Calculated properties

DFT-r2SCAN run on BaRuZn2Ge in P4/mmm finished: T_lum (film thickness 10 nm) = 34 %, width of the hyperbolic frequency range = 0.00 eV, mean interband ε″ (800–2500 nm) = 2.6
DFT-r2SCAN run on Ca2Pd3CuSb4 in P-4m2 finished: T_lum (film thickness 10 nm) = 56 %, width of the hyperbolic frequency range = 0.00 eV, mean interband ε″ (800–2500 nm) = 32